Calculated properties

Task: estimate the r2SCAN meta-GGA result for triclinic Ti4Cs18O17 (P-1, triclinic).
Answer: density ρ 4.70 g/cm3, signed distance to the hull of all other phases (positive above) 13 meV atom⁻¹ and cohesive energy (E_coh) 4.15 eV atom⁻¹